## triclinic CsH$_3$P$_2$O$_7$·H$_2$O [P$\bar{1}$, #2]
DFT-r2SCAN results
hole effective mass at 13° from the a axis: 12 m0
m$_h$* at 16° from [11$\bar{1}$]: 19 m0

## rhombohedral BBe$_2$F$_2$O$_3$Tl [R32, #155]
DFT-r2SCAN results
in-plane (ab) hole effective mass: 3.9 m0

## CdMn(CO3)2 [R-3]
r2SCAN+U results
in-plane (ab) hole effective mass: 5.3 m0
effective hole mass along the crystallographic c axis: 18 m0

## rhombohedral Ag$_2$B$_2$MnO$_6$ [R$\bar{3}$, #148]
r2SCAN+U results
in-plane (ab) hole effective mass: 3.6 m0
effective hole mass along the crystallographic c axis: 6.9 m0

## monoclinic lithium nickel manganese oxide (Li$_5$NiMn$_2$O$_8$) [C2/m, #12]
r2SCAN+U results
hole effective mass m$_h$* at 13° from [001]: 1.3 m0
hole eff. mass (b direction): 1.3 m0
m* of holes at 13° from the normal to (100): 2.9 m0

## trigonal lead aluminum titanium oxide (PbAl$_2$Ti$_2$O$_8$) [P$\bar{3}$, #147]
DFT-r2SCAN results
in-plane (ab) hole effective mass: 8.5 m0
effective hole mass along the crystallographic c axis: 6.0 m0

## monoclinic lithium cobalt chloride (LiCoCl$_3$) [P2$_1$/m, #11]
r2SCAN+U+rVV10 results
hole effective mass m$_h$* at 4° from [001]: 2.1 m0
hole eff. mass (b direction): 3.2 m0
m* of holes at 4° from the normal to (100): 9.1 m0

## monoclinic thallium uranium tin telluride (Tl$_2$USnTe$_4$) [P2/m, #10]
r2SCAN+rVV10 results
hole eff. mass (b direction): 0.19 m0
m$_h$* at 9° from [101]: 0.31 m0
m$_h$* at 6° from [10$\bar{1}$]: 2.9 m0

## rhombohedral rubidium zinc arsenide (RbZn$_4$As$_3$) [R$\bar{3}$m, #166]
DFT-r2SCAN results
in-plane (ab) hole effective mass: 0.34 m0
effective hole mass along the crystallographic c axis: 2.6 m0

## PrNdZn2Sb2O2 [P4mm]
DFT-r2SCAN results
in-plane (ab) hole effective mass: 0.25 m0
effective hole mass along the crystallographic c axis: 2.1 m0

## trigonal rubidium tungsten fluoride (Rb$_2$WF$_6$) [P$\bar{3}$m1, #164]
r2SCAN+U results
in-plane (ab) hole effective mass: 13 m0
effective hole mass along the crystallographic c axis: 26 m0

## orthorhombic Fe$_3$O$_{12}$P$_3$Sr [Imma, #74]
r2SCAN+U results
effective hole mass parallel to a: 9.6 m0

## tetragonal O$_6$RuSbSc [P4$_2$nm, #102]
DFT-r2SCAN results
in-plane (ab) hole effective mass: 18 m0
effective hole mass along the crystallographic c axis: 7.4 m0

## triclinic Co$_2$Mn$_3$NiO$_{24}$P$_6$ [P1, #1]
r2SCAN+U results
m$_h$* at 7° from [11$\bar{1}$]: 14 m0
m$_h$* at 20° from [1$\bar{1}$0]: 22 m0
hole effective mass m$_h$* at 19° from [001]: 33 m0

## triclinic C$_9$H$_4$OF$_4$ [P1, #1]
r2SCAN+rVV10 results
m$_h$* at 22° from [111]: 2.2 m0
m$_h$* at 22° from [1$\bar{1}$$\bar{1}$]: 4.3 m0

## SrAlO(BO3) [Pccn]
DFT-r2SCAN results
effective hole mass along the crystallographic c axis: 2.3 m0
effective hole mass parallel to a: 3.9 m0

## tetragonal Rb-Ga compound RbGa$_3$ [I$\bar{4}$m2, #119]
DFT-r2SCAN results
in-plane (ab) hole effective mass: 0.17 m0
effective hole mass along the crystallographic c axis: 1.2 m0

## TiO2 [C2/m]
DFT-r2SCAN results
m$_h$* at 34° from [101]: 0.92 m0
m$_h$* at 20° from [10$\bar{1}$]: 2.2 m0
hole eff. mass (b direction): 2.2 m0
expt.: TiO2 (anatase, I41/amd): hole mass = 0.8 m_e (298 K)

## Ba2ZnF6 [I4/mmm]
DFT-r2SCAN results
in-plane (ab) hole effective mass: 3.2 m0

## CuMgO2 [Cmme]
DFT-r2SCAN results
effective hole mass parallel to a: 0.62 m0
effective hole mass along the crystallographic c axis: 1.1 m0
hole eff. mass (b direction): 26 m0

## Na4Sn3F10 [C2/c]
DFT-r2SCAN results
effective hole mass along the crystallographic c axis: 1.2 m0
hole effective mass along a*: 38 m0
hole eff. mass (b direction): 42 m0

## tetragonal Hf$_2$La$_2$O$_5$S$_2$ [I4/mmm, #139]
DFT-r2SCAN results
in-plane (ab) hole effective mass: 0.53 m0

## orthorhombic lithium actinium cadmium oxide (LiAcCd$_2$O$_4$) [Cmcm, #63]
DFT-r2SCAN results
effective hole mass along the crystallographic c axis: 0.75 m0
effective hole mass parallel to a: 3.1 m0
hole eff. mass (b direction): 27 m0

## rhombohedral magnesium aluminum oxide (MgAl$_2$O$_4$) [R3m, #160]
DFT-r2SCAN results
in-plane (ab) hole effective mass: 6.5 m0
effective hole mass along the crystallographic c axis: 7.9 m0